Calculated properties

Compound; System; Theory; Remark; Result
reaction Sc(CH3NC(CH3)NCH2)Cp2* → ScCp2* + CH3NC(CH3)NCH2* on Sc/Si-terminated ScSi(010) (axes c < a < b); -; r2SCAN+rVV10//rev-vdW-DF2; "this method puts whole depositions too far uphill; an adsorbate's ring lies on the surface, and has nearly left its metal"; ΔrE for separately adsorbed species 0.18 eV
reaction MoCl4* + SiI3* → MoCl3* + SiClI3* on Mo/Si-terminated tetragonal MoSi2(110); -; rev-vdW-DF2; this method puts whole depositions too far uphill; ΔrE for separately adsorbed species 0.90 eV
Cl atom transfer from adsorbed AlCl2F to the Al-terminated Ni2Al3(10-11) surface, leaving AlClF*; -; RPBE//rev-vdW-DF2; this method puts whole depositions too far uphill; ΔrE for separately adsorbed species 0.04 eV
the reaction cyclo[CH(O)CH2CH2CHCHCH2CH2CH]* → cyclo[CCH(O)CH2CH2CHCHCH2CH2]* + H* on Ir(100); -; RPBE//rev-vdW-DF2; not checked against measurements; ΔrE for separately adsorbed species -0.83 eV
reaction SiF3* → SiF2* + F* on Si-terminated ZrSi2(021) (axes c < a < b); -; optB88-vdW//rev-vdW-DF2; not checked against measurements; ΔrE for separately adsorbed species 0.12 eV
reaction Al(N(CH3)2)I* → AlI* + N(CH3)2* on Al/Cu-terminated η2-CuAl(001) (axes b < c < a); -; optB88-vdW//rev-vdW-DF2; this method puts whole depositions too far uphill; ΔrE for separately adsorbed species 0.48 eV
bond-breaking step CH3CH2I* → CH2CH2I* + H* on iodine-precovered rhodium (111), 5.0 I nm⁻²; surface cell area 1.01 nm²; optB88-vdW//rev-vdW-DF2; "not checked against measurements; an adsorbed state may be short-lived"; ΔrE for separately adsorbed species 0.71 eV
Ni(N,N,N',N'-tetramethylethylenediamine)(CH3)Cl* + H* → Ni(N,N,N',N'-tetramethylethylenediamine)Cl* + CH4* on Ni(111); tmeda: tetramethylethylenediamine; r2SCAN+rVV10//rev-vdW-DF2; this method puts whole depositions too far uphill; ΔrE for separately adsorbed species -0.72 eV
Ge(111):H (1 H per top Ge); etch step (*Ge)3GeCl + Cl2(g) → (*Ge)2GeCl2 + *GeCl (Cl2 breaking the Ge-Ge back bond), 1.25 nm² surface cell; HSE06-D3(BJ)//r2SCAN+rVV10; "not checked against measurements; a ligand bridges two atoms, which the equation doesn't show; other bonds change too"; E(product) − E(separated reactants) -0.36 eV
the reaction CH3CHC* → CH2CHC* + H* on Al-terminated D023-ZrAl3(110); -; optB88-vdW//rev-vdW-DF2; not checked against measurements; ΔrE for separately adsorbed species 0.11 eV
Hf(NH3)F* dissociation to Hf(NH3)* + F* on the HfN(100) surface exposing both Hf and N; -; RPBE//rev-vdW-DF2; this method puts whole depositions too far uphill; ΔrE for separately adsorbed species 0.40 eV
bare rutile TiO2(110); reaction AlMe3 → AlMe2* + Me* (dissociative adsorption), 1.15 nm² surface cell; ωB97M-V//r2SCAN+rVV10; "not checked against measurements; other bonds change too; sensitive to the slab's thickness"; energy of the product relative to the separated reactants -2.19 eV
(0001) face of beta-Si3N4 carrying 6.0 NH2 and 6.0 NH groups per square nanometer; "etch step (*N)2(*NH)SiF + HF(g) + H2O(g) → (*N)2SiF2···*NH2 + H2O(g) (HF adding across the Si-N back bond (to *NH), with H2O as the proton's relay; biaxially strained by -4%), 1.38 nm² surface cell"; rev-vdW-DF2//r2SCAN+rVV10; "not checked against measurements; other bonds change too"; "E_rxn (non-interacting products minus non-interacting reactants) 0.30 eV; reaction energy before product desorption (relative to isolated reactants) -0.08 eV; energy required to desorb the volatile reaction product 0.38 eV"
CH3OH* → CH3O* + H* on Mo(110) precovered with 1.7 C6H6/nm²; surface cell area 1.75 nm²; rev-vdW-DF2; not checked against measurements; ΔrE for separately adsorbed species -1.55 eV
SiH2I2* scission to SiH2I* + I* on Si-terminated PtSi (011) (axis convention b < a < c) precovered by 17.7 Pt nm⁻²; surface cell area 1.58 nm²; r2SCAN+rVV10//rev-vdW-DF2; "not checked against measurements; an adsorbed state may be short-lived; it may split as it lands; the surface itself rearranges"; ΔrE for separately adsorbed species -1.55 eV
reaction CO2* → CO* + O* on Ni-terminated δ-Ni2Si(100) (axes b < a < c) precovered with 5.7 CO per nm²; surface cell area 1.05 nm²; r2SCAN+rVV10//rev-vdW-DF2; not checked against measurements; ΔrE for separately adsorbed species -0.88 eV
ZnF2(110) with a single ZnF2 unit added; ligand transfer F* + SiHCl(CH3)2 → Cl* + SiHF(CH3)2, which hands Cl to the added Zn atom (originally bonded to 5 F), 1.65 nm² surface cell; HSE06-D3(BJ)//r2SCAN+rVV10; "not checked against measurements; the product has a lower form"; E(separated products) − E(most strongly bound state found) 1.19 eV
the reaction HCOOH* → CHOH* + O* on Ru(0001) precovered with 1.9 (MeCp) per nm²; 1.59 nm² cell; rev-vdW-DF2; "not checked against measurements; an adsorbed state may be short-lived"; ΔrE for separately adsorbed species -0.55 eV
a-Al2SiO5; reaction Al-O + H2 → Al-H + H-O of one molecule with one Al-O bond, one site selected for a low-lying transition state and product, d(Al–O) = 1.7 Å, ∠Al–O–Al = 126°, attacked Al with 4 O neighbors, leaving O with 2 Al; r2SCAN+rVV10; "this method missed its lab check on reaction energies; a learned potential made the glass; the search is unsure in glasses with a metal; the attacked bond doesn't fully break"; ΔE_rxn (vs. free molecule + empty glass, negative = favourable) 0.26 eV
a-ZnSnO3; reaction Zn-O + HF → Zn-F + H-O of one molecule with one Zn-O bond, one representative bond of length 2.09 Å between the attacked Zn (bound to 5 O) and the departing O (bound to 2 Sn and 1 Zn, at 97° and 122° to the bond); r2SCAN+rVV10; "this method missed its lab check on reaction energies; a learned potential made the glass; other bonds change too; the search is unsure in glasses with a metal; the molecule falls apart with no barrier; the attacked bond doesn't fully break; includes a lasting rearrangement of the glass"; ΔE_rxn (vs. free molecule + empty glass, negative = favourable) 0.26 eV
unpassivated GaP(110) surface; "etch step (*P)2(*PH)GaBr → the surface without it + GaBr(g) (GaBr leaving; once the site has reacted with 1 HBr), 1.25 nm² surface cell"; HSE06-D3(BJ)//r2SCAN+rVV10; not checked against measurements; "ΔE_rxn including desorption of the products 3.53 eV; energy of the desorbed gaseous product relative to its adsorbed state 1.41 eV"
the reaction Si2H6* + Br* → SiH3SiH2* + HBr* on Si-terminated HfSi(210) (axes b < c < a); -; r2SCAN+rVV10//rev-vdW-DF2; "not checked against measurements; an adsorbate has partly split"; ΔrE for separately adsorbed species 1.25 eV
hydroxylated Al2O3(0001) of the α phase, with 15.3 bridging OH groups per nm²; "reaction O-H* + O-In(OH)2* → (O)2In(OH)* + H2O (condensation; following O-H* + InMe3 → O-InMe2* + CH4 and then O-InMe2* + H2O → O-InMe(OH)* + CH4 and then O-InMe(OH)* + H2O → O-In(OH)2* + CH4; the grafted In is bonded to one O and two OH of the surface), 1.37 nm² supercell"; RPBE//r2SCAN+rVV10; not checked against measurements; "energy of reaction including desorption of the gaseous product 0.84 eV; reaction energy to the separated products, at the best site found 0.77 eV; ΔE_rxn to the adsorbed products, prior to product desorption 0.59 eV; energy change on desorption of the product molecule (adsorbed → gas) 0.25 eV"
the reaction MoBr4* + H* → MoBr3* + HBr* on Si-terminated Mo5Si3(110); -; r2SCAN+rVV10//rev-vdW-DF2; this method puts whole depositions too far uphill; ΔrE for separately adsorbed species -0.14 eV